Calculated properties

- TaSi2C3 (space group P3m1), under uniaxial strain of +1% in the [0001] direction: DFT (r2SCAN) cell volume per atom 11.7 A^3/atom